r2SCAN+rVV10 predicts that the reaction Si-CH3 + HBr → Si-Br + CH4 of one molecule with one Si-CH3 bond in porous low-k organosilicate glass (SiCOH) with two methyl groups per three Si atoms (simulated as Si$_{27}$C$_{18}$O$_{45}$H$_{54}$) (for one representative 1.84 Å Si–C bond, attacked Si coordinated by 3 O and 1 C, leaving C by 3 H and 1 Si, at 110°, 111° and 112° to the breaking bond) (remark: this method missed its lab check on reaction energies; the glass is a bond-switching model) has an energy of reaction (referenced to the free gas and pristine glass, with the byproduct desorbed to the gas phase, negative when favorable) of -1.03 eV.
harmonic transition-state theory on rev-vdW-DF2 gives the elementary reaction SiHCl$_{3}$* → SiCl$_{3}$* + H* on Si-terminated WSi$_{2}$(112) (tetragonal phase) at a preadsorbed Si coverage of 14.5 nm⁻² (in-plane cell area 1.24 nm²) (remark: this method missed its lab check on clean surfaces' barriers; the search may have missed a lower arrangement of the layer) a log10 of the reactive uptake coefficient per gas-surface collision at T = 300 °C of -4.2.
r²SCAN gives an O atom (bonded to 2 In and 1 Ga; 3.32 Å from the defect) at an O vacancy holding one H (charge -1; as H on metal; the missing O was bonded to 2 In and 1 Ga; nearest metals In at 1.6 Å, Ga at 2.4 Å, In at 2.4 Å, Ga at 2.8 Å and Zn at 3.1 Å) in In-Ga-Zn oxide (amorphous, 2:3:1 metal atomic ratio) (remark: such values missed their lab check; a learned potential made the glass; metals trap two of the electrons, and in HSE06 such forms are almost never as stable as charge +1) a C_Q(¹⁷O) of 4.41 MHz and an asymmetry η$_{Q}$ of the quadrupole coupling tensor of 0.42.
HSE06-D3(BJ)//r2SCAN+rVV10 predicts that the etch step H(g) → H (on its neighbour Si), with the surface's Si-Si parted (the first reaction of H• near the Si-Si back bond of (*GeCl)(*Si)2SiCl) on Si0.5Ge0.5(100)-(2×1), with one Cl on each dimer atom (near the site: one Si atom starts bonded to Si at 2.36, Si at 2.36, Si at 2.39, Ge at 2.41 Å, 1.22 nm² cell) (remark: not checked against measurements; one random arrangement of the alloy) has an energy of adsorption before the reaction step (negative if bound) of -0.02 eV and an energy change from the separated reactants to the product of -0.95 eV.
LAK predicts that GaPtSc [Pnma, #62] (remark: not checked against measurements) has a ρλ along the a axis at constant λ of 9.78 ×10⁻¹⁶ Ω m², a (ρ₀λ)_b, constant mean free path of 13.8 ×10⁻¹⁶ Ω m², a product of bulk resistivity and electron mean free path for current along c, with constant mean free path of 22.9 ×10⁻¹⁶ Ω m² and a direction-averaged ρ₀λ product (constant mean free path approximation) of 13.7 ×10⁻¹⁶ Ω m².
r2SCAN+rVV10 predicts that I/Nb(110) with 1.1 I atoms nm⁻² adsorbed on the originally clean surface (surface area of 0.92 nm² per cell) has a number of severed backbonds in the slab cell of 0.
r²SCAN gives a Co substitutional on Ti in anatase (titanium dioxide) (spin magnetic moments of 3 and 2 μB in charge states +2 and +1, respectively, metastable in charge state +2) (remark: the same atoms are lower as another defect; the host also self-traps holes; from an extrapolated curve; such barriers missed their lab check, and real ones can be far lower) a classical barrier for hole capture at charge state +1 (configuration-coordinate diagram) of 0.11 eV and a non-radiative hole-capture barrier by Marcus theory, starting from charge state +1 of 0.12 eV.
harmonic transition-state theory on RPBE//rev-vdW-DF2 gives the dissociation of adsorbed SiH(CH$_{3}$)$_{3}$ to adsorbed SiH(CH$_{3}$)$_{2}$ and CH$_{3}$ on the Mo(110) surface with N(CH$_{3}$)$_{2}$ preadsorbed at a coverage of 4.5 nm⁻² (in-plane cell area 1.12 nm²) (remark: the layer rearranges into a higher form than its reference, and a lower one may exist; the barrier may be too low, as DFT didn't follow the whole path; may be too fast, as any rise to the separated fragments isn't counted) a log10 of the probability of reaction per impinging gas molecule at 300 °C, provided the layer does not block it of -30.3.
PBEsol on r2SCAN+rVV10 geometries gives an unsupported (101) nanosheet comprising 8 cationic layers of t-HfO$_{2}$ (P42/nmc) (4 adsorbed H$_{2}$O per face per 45 Å² surface unit cell, indices based on a 3.6 × 3.6 × 5.2 Å unit cell) (remark: not checked against measurements; it may have no barrier to the lower form; sensitive to the arrangement of H; only metastable) a vacuum-level difference ΔE$_{vac}$ between the two sides (absolute value) of 0.00 eV.
ωB97M-V/SMD//B3LYP-D4 predicts that the aqueous cleavage of the Si-B bond of SiF3-BH3⁻ (a cluster model of boron-doped silicon) by water (associative pathway in pure water, 3 extra explicit H2O) (remark: this method missed its lab check) has a gas-phase electronic component of the free-energy barrier at 25 °C of 87.6 kJ/mol, a continuum solvation term of the activation Gibbs energy ΔG‡ at 25 °C of 2.8 kJ/mol, a zero-point correction to the Gibbs free energy barrier at 25 °C of 4.3 kJ/mol, a ΔH‡_thermal (25 °C, excl. ZPE) of -3.1 kJ/mol and a −TΔS‡ at 25 °C of 49.5 kJ/mol.
r²SCAN predicts that an O atom (bonded to 4 Zn; 3.35 Å from the defect) at an O vacancy holding one H (charge +1; as H on metal; the missing O was bonded to 4 Zn; nearest metals Zn at 1.6 Å, Zn at 2.0 Å, Zn at 2.1 Å, Zn at 2.9 Å and Zn at 3.5 Å) in amorphous GaZnO_x (Ga/Zn = 1/5) (remark: such values missed their lab check; a learned potential made the glass) has a C_Q(¹⁷O) of -1.75 MHz and an asymmetry η$_{Q}$ of the quadrupole coupling tensor of 0.35.
r2SCAN ΔSCF on r2SCAN+rVV10 geometries predicts that a P atom (bonded to 3 F, and to Cu of the surface) of intact adsorbed PF3 on clean Cu(111) surface (adsorbate coverage of 1.14 per nm²) (remark: its lab check passed, but had no case like this) has a P 2p3/2 binding energy (referenced to the Fermi level, calibrated to one measured line) of 134.00 eV.
HSE06 gives F on C's site next to Sc on Si's site in 4H-SiC [P63mc] (in its lowest form at each charge) (remark: its two charges lie on unlike sites or axes; not checked against measurements) a trap level E$_{t}$ − E$_{v}$ (+/0) of 1.60 eV, a pressure coefficient of ε(+1/0) − E$_{V}$ of 7 meV/GPa and a pressure coefficient of E$_{C}$ − ε(+1/0) of -5 meV/GPa.
RPBE gives B at the Cu(111)/Ta$_{2}$N(0001) coincidence interface (trigonal Ta$_{2}$N, Ta-terminated) (solute coverage 1 atom per 0.72 nm², 13:9 coincidence cell, 13.9° rotation, Ta$_{2}$N strained -1.2% and -1.2%) (remark: the same calculation in r2SCAN missed its lab check; an idealized interface, with no sites tried inside the Ta2N; the conductor would break within itself first) a change in Griffith work of interfacial separation per solute atom (Rice-Wang, negative if embrittling), solute on the copper fracture surface of 0.92 eV.
LDA on rescaled PBEsol geometries predicts that the close-packed A-type step (square microfacet) on the Ti-terminated (111) surface of TiN (titanium nitride) [Fm$\bar{3}$m, #225] (unreconstructed single-layer step, vicinal (112) surface, terrace width 6.9 Å, most stable edge termination in PBEsol at mid-range chemical potentials, lowest-coordinated atom 3-fold N, excess of 1.3 N atoms per period relative to bulk plus terraces) (remark: such dipoles came out smaller than the few measured ones) has an electric dipole moment of one repeat length of step (positive for work function change ΔΦ < 0) of 0.414 D.
HSE06 on r2SCAN geometries predicts that an O atom (bonded to 1 In and 3 Zn; 3.34 Å from the defect) at an O vacancy (charge 0; the missing O was bonded to 2 In, 1 Ga and 1 Zn; nearest metals In at 1.7 Å, Zn at 1.9 Å, Ga at 2.1 Å, In at 2.7 Å and Zn at 3.7 Å) in In-Ga-Zn oxide (amorphous, 2:1:3 metal atomic ratio) (remark: such values missed their lab check; a learned potential made the glass) has a C_Q(¹⁷O) of 1.68 MHz.